Simulation summary

DFT-HSE06 predicts that SrAuAs (P-6m2, #187) (fixed SrAuP cell) has an electronic DOS in a window of about ±0.2 eV centered on the Fermi energy of 0.201 states/eV per atom and a mean Fermi speed of 4.433 10⁵ m/s.
DFT-HSE06 gives CrB-type YSi (Cmcm, #63) an electronic DOS in a window of about ±0.2 eV centered on the Fermi energy of 0.420 states/eV per atom and a mean Fermi speed of 5.526 10⁵ m/s.